MgIn2GeN4 (I-42m), on the lattice of MgIn2SnN4 / HSE06 / calculated band gap: 1.52 eV
Na2MgTiSe4 (I-4, no. 82), pressure: 1 GPa / HSE06 / calculated band gap: 2.86 eV
Al6Si5 (R-3c, no. 167), (0001) in-plane biaxial strain of -1.6% / MS-B86bl / calculated band gap: 0.64 eV
In2AlP2Sb (Cm, no. 8) / PBEsol / calculated band gap: 0.40 eV